Simulation summary

crystal, symmetry, method, result
TaRhGe, "Pnma, No. 62", r²SCAN, volume 15.2 A^3/atom
Li₂PdH₂, "I4/mmm, No. 139", r²SCAN, mass density 4.15 g/cm^3; formation energy ΔEcp relative to the most competing phases -37 meV atom⁻¹; atomization energy per atom 2.85 eV/atom; electronic density of states at the Fermi level N(EF) 0.07 per eV per atom
KNaZnO₂, "C2/m, No. 12", r²SCAN, net spin moment 0.00 Bohr magnetons per atom
BaPb₂P₂, "P3̄m1, No. 164", HSE, calculated minimum vertical gap between the valence and conduction bands 0.55 eV